Computed values

(10-11) BaGaGeH surface (space group P3m1) / r2SCAN+rVV10 (remark: may be polar) / surface energy: 0.9 J/m²
Ti3SnC (space group Pm-3m), no spin / r2SCAN+rVV10 / density: 6.06 g/cm³ / cohesive energy: 5.86 eV/atom / states at Fermi level: 0.863 per eV per atom
Ca<sub>15</sub>PdS<sub>16</sub> (space group Im-3m) / r2SCAN / shear modulus: 42 GPa / Young's modulus: 104 GPa
Pa<sub>3</sub>Al (space group I4/mmm) / r2SCAN+rVV10 / calculated band gap: 0.0 eV
(211) CuAl2-type Mo<sub>2</sub>B surface / r2SCAN+rVV10 / work function: 4.8 eV
zinc-blende ZnS (space group F-43m) / r2SCAN / net magnetic moment: 0.0 μB per atom
YMg2Ge2 (space group P4/mmm) / r2SCAN / density: 4.49 g/cm³ / cohesive energy: 3.57 eV/atom / states at Fermi level: 0.314 per eV per atom
(221) Heusler Cu<sub>2</sub>HfAl surface (space group Fm-3m) / r2SCAN+rVV10 / surface energy: 2.3 J/m²
LaOs<sub>4</sub>B<sub>4</sub> (space group P4<sub>2</sub>/n) / r2SCAN+rVV10 / density: 13.55 g/cm³ / energy above competing phases: -34 meV/atom / cohesive energy: 7.51 eV/atom / states at Fermi level: 0.68 per eV per atom
(110) Ni surface / r2SCAN+rVV10 / work function: 4.6 eV [experiment: work function = 5.04 eV (fcc, single crystal, (110) face, photoemission)]
β-V<sub>2</sub>O<sub>5</sub> / an optimally tuned hybrid / calculated band gap: 2.9 eV [experiment: V2O5 (Pmmn): band gap = 2.24 eV (single crystal, semiconducting state)]
ordered Cd<sub>0.25</sub>Zn<sub>0.75</sub>Se (space group P-43m), point defect Sb<sub>Se</sub> / r2SCAN, against HSE06's band edges / defect's acceptor level, above the valence-band top: 1.10 eV / defect's deepest level, from the nearer band edge: 1.00 eV
(331) Li<sub>2</sub>RhPb surface (space group F-43m) / r2SCAN+rVV10 / surface energy: 1.0 J/m²
ScOs<sub>3</sub>B<sub>4</sub> (space group Cmcm) / r2SCAN+rVV10 / net magnetic moment: 0.0 μB per atom
(111) ZrOs surface (space group Pm-3m) / r2SCAN / surface energy: 2.9 J/m²
Zr<sub>2</sub>ON<sub>2</sub> (space group C2/m) / r2SCAN / net magnetic moment: 0.0 μB per atom